ZrSiC2 (space group No. 160), uniaxially strained by +1.5% along [0001] / GGA-PBEsol (remark: doubtful) / static εr 21
AlB2P2As (space group No. 44), uniaxially strained by -2% along [010] / GGA-PBEsol / unit cell dimension a 3.416 angstrom / unit cell dimension b 3.368 angstrom / c-axis lattice parameter 15.33 angstrom / ρ 3.491 g cm⁻³ / average distance from each atom to its closest neighbor 2.072 angstrom / minimum distance from P to its nearest neighbors 2.014 angstrom
Mg2Cd2Se3Te (space group No. 156) / GGA-PBEsol / me* 0.11 mₑ
lanthanum manganese aluminum selenide (La2MnAlSe6) (space group No. 123) / GGA-PBE (remark: doubtful: it includes the strain energy of another functional's geometry) / enthalpy of formation -1.0 eV atom⁻¹
intermetallic MnAu (space group No. 221) / r²SCAN (remark: not the ground state) / volume per atom 17 A^3/atom
platinum palladium silicide (PtPdSi2) (space group No. 9) / MACE-MPA-0 (machine-learned potential) (remark: without LO-TO splitting) / top zone-centre optical mode 350 1/cm
Ge2SSe, 2D form / HSE / conduction band minimum below the vacuum level 3.1 eV
yttrium scandium indium nitride (YSc2In3N6) (space group No. 12) / revTPSS / me* 0.20 mₑ